DFT results

crystal, space group, method, lattice constant a [Å], c [Å]
Y2Co2Zn, P4/mbm, r2SCAN, 6.765, 3.989